Calculated properties

At the LDA level, the (10-10) surface of Ti2Ni3Cu3 (R32) (5.9 Å film) shows a D(E) averaged from about 0.2 eV below to about 0.2 eV above EF of 0.821 states/eV per atom.
At the HSE06 level, the HfSc3C2S2 (11-20) surface (P3m1, #156) (8.5 Å thick) shows a D(E) averaged from about 0.2 eV below to about 0.2 eV above EF of 0.194 states/eV per atom.
According to PBEsol, the Pd2B (0 1 0) surface (Pnnm, #58) (12.7 Å thick) has a D(E) averaged from about 0.2 eV below to about 0.2 eV above EF of 0.289 states/eV per atom.
According to HSEsol, Co4LaCaP4 (P4/mmm, #123) has a D(E) averaged from about 0.2 eV below to about 0.2 eV above EF of 0.366 states/eV per atom, a spin polarisation of the electronic states near the Fermi level of 4.36 % and a largest atomic spin magnetic moment of 0.949 μ_B.
At the PBEsol level, the AuSn (1 1 0) surface (Pm-3m, #221) (14.8 Å thick) shows a D(E) averaged from about 0.2 eV below to about 0.2 eV above EF of 0.444 states/eV per atom.
At the r2SCAN-L level, the (110) surface of YMn4Si2 (Cmmm) (14.7 Å film) shows a D(E) averaged from about 0.2 eV below to about 0.2 eV above EF of 0.825 states/eV per atom.
At the PBEsol level, the CrB-type TaB (1 0 0) surface (8.2 Å thick) shows a D(E) averaged from about 0.2 eV below to about 0.2 eV above EF of 0.634 states/eV per atom.
At the r2SCAN+rVV10 level, a sheet of NbV3Te8 (R-3m) (1 layer) shows a D(E) averaged from about 0.2 eV below to about 0.2 eV above EF of 0.600 states/eV per atom, a spin polarisation of the electronic states near the Fermi level of 44.18 % and a largest atomic spin magnetic moment of 1.685 μ_B.
At the GAM level, ScAuSn (P63mc) shows a D(E) averaged from about 0.2 eV below to about 0.2 eV above EF of 0.249 states/eV per atom.
At the r2SCAN level, the NbTa4 (0 0 1) surface (I4/m, #87) (8.2 Å thick) (remark: doubtful) shows a D(E) averaged from about 0.2 eV below to about 0.2 eV above EF of 0.691 states/eV per atom.
At the HSE06 level, the AlNi4Hf2Mg (10-10) surface (P-3m1, #164) (3.6 Å thick) shows a D(E) averaged from about 0.2 eV below to about 0.2 eV above EF of 0.526 states/eV per atom.
According to PBEsol, the (100) surface of Ge2Te2S (Cmc21) (5.8 Å film) has a D(E) averaged from about 0.2 eV below to about 0.2 eV above EF of 0.496 states/eV per atom.